Li5MnPt6 (Immm), spins ferromagnetic / AM05 / net magnetization: 0.33 μB/atom